Calculated properties

compound & space group & theory & mean Bader charge (Mg) [e] & mean Bader charge (Rh) [e] & mean Bader charge (Sn) [e] \\
\hline
MgRh3Sn2 & Cmmm & DFT (r2SCAN) & 1.62 & -0.93 & 0.58 \\